Simulation summary

Formula & Space group & Theory & Mean net atomic charge of Cu from Bader analysis [e] & Mean net atomic charge of S from Bader analysis [e] & Mean net atomic charge of O from Bader analysis [e] \\
\hline
Cu2(SO4)3 & C2/c & r2SCAN & 1.43 & 4.06 & -1.25 \\